| Formula | Space group | Theory | Hole mass (harmonic mean over directions) [m_e] | Shear modulus (Hill average) [GPa] | Young's modulus (Hill average) [GPa] | Poisson's ratio (Hill average) | Longitudinal speed of sound in a polycrystal [km/s] |
|---|---|---|---|---|---|---|---|
| Mg$_{2}$CdBeS$_{4}$ | Cm, monoclinic | DFT-PBEsol | 0.624 | 21.86 | 58.92 | 0.347 | 5.597 |